zinc metagermanate (ZnGeO3) (C2/m, No. 12) was studied in GGA-PBEsol, where its cell volume per atom equals 10.5 A^3/atom.
Within WC, Ag5InGe (P4/mmm, No. 123) (remark: doubtful: it includes the strain energy of another functional's geometry) is found to have a formation energy of 0.08 eV atom⁻¹.